First-principles data

TeOI$_{2}$ in Pmmn by DFT-LDA → directional harmonic mean hole mass ⟨1/m$_{h}$*⟩⁻¹ 1.077 m0
C4H12Si in Pnma, at 4 GPa by r2SCAN+D3(BJ) → directional harmonic mean hole mass ⟨1/m$_{h}$*⟩⁻¹ 1.434 m0